| crystal | symmetry | method | surface energy σ [J/m^2] |
|---|---|---|---|
| tetragonal Nb5Ga2Sb(114) surface | I4/mcm | DFT (r2SCAN) | 2.18 |